Compound	Symmetry	Case	Functional	Remark	Thermoelectric power at 900 K and a carrier density of 1e+18 cm⁻³ [uV/K]	Thermoelectric power at 900 K and a carrier density of 1e+19 cm⁻³ [uV/K]	Thermoelectric power at 900 K and a carrier density of 1e+20 cm⁻³ [uV/K]	Thermoelectric power at 900 K and a carrier density of 1e+21 cm⁻³ [uV/K]
cobalt antimony sulfide	Pbca	conduction-band electrons	r²SCAN + spin-orbit coupling	The undoped crystal's own electrons and holes change the coefficient by 10 μV/K or more up to 10¹⁸ per cm³ at 600 K and up to 10²⁰ at 900 K, and the second set's often at heavier doping and lower temperature too. Those values hang on the gap, and on giving electrons and holes the same relaxation time. r2SCAN usually makes a gap too narrow. HSE06 gives these bands a gap of 1.32 eV	-68	-207	-372	-204